Calculations on Na5EuTaP4 [Cc, #9] with r2SCAN yield a hole effective mass at 3° from the normal to the ab plane of 28 m_e.

With r2SCAN+rVV10, we obtain for KS6Br [P-1, #2] a hole mass 24° off the a-axis of 1.1 m_e, a hole effective mass along a direction 7° from [1−11] of 2.6 m_e and a hole effective mass at 24° from the normal to the ac plane of 3.5 m_e.

With r2SCAN, we obtain for strontium hafnate [R-3, #148] a hole eff. mass (ab plane) of 2.8 m_e and a hole effective mass along c of 4.4 m_e.

Calculations on Ti2VO4 [Fdd2, #43] with r2SCAN+U yield a b-axis hole effective mass of 2.5 m_e, an effective mass of holes in the a direction of 4.4 m_e and a hole effective mass along c of 7.1 m_e.

Calculations on Cs3CuF6 [C2/m, #12] with r2SCAN yield a hole mass 10° off the a-axis of 48 m_e.

With r2SCAN, we obtain for Cu6Zn3As4S12 [P1, #1] a hole effective mass along a direction 5° from [111] of 0.45 m_e, a hole effective mass along a direction 3° from [1−10] of 1.1 m_e and a hole effective mass along a direction 7° from [11−1] of 1.8 m_e.

With r2SCAN+rVV10, we obtain for Ba2SrCaSb2O [Immm, #71] an effective mass of holes in the a direction of 0.11 m_e, a b-axis hole effective mass of 0.49 m_e and a hole effective mass along c of 3.1 m_e.

Calculations on ScSe2Br2 [P-1] with r2SCAN+rVV10 yield a hole mass 5° off the c-axis of 2.1 m_e, a hole mass 13° off the a-axis of 9.8 m_e and a hole effective mass at 10° from the normal to the ac plane of 24 m_e.